RPBE//r2SCAN+rVV10 run on α-cristobalite SiO2(101) with 4.9 single silanols per nm², reaction O-VOCl2* + H2O + H2O → O-VOCl(OH)* + HCl + H2O (co-reactant's ligand exchange; following O-H* + VOCl3 → O-VOCl2* + HCl; the grafted V is bonded to one O of the surface), 1.63 nm² cell (remark: not checked against measurements) finished: energy of co-adsorbing both molecules ahead of reaction (negative when bound) = -0.26 eV, reaction energy from separated reactants to separated products = 0.20 eV, E_rxn with the gaseous product still adsorbed, relative to the separated reactants = 0.03 eV, desorption energy E_des of both volatile products = 0.17 eV